Simulation summary

Task: estimate the rev-vdW-DF2 result for the reaction TaNBr* → TaBr* + N* on N-terminated ε-TaN(10-11) (remark: the saddle has no imaginary mode on a rigid slab).
Answer: Ta-N distance in the transition state (breaking bond) 3.34 Å, net Bader charge on the adsorbate in the transition state -0.60 e and zero-point correction to the forward barrier -0.03 eV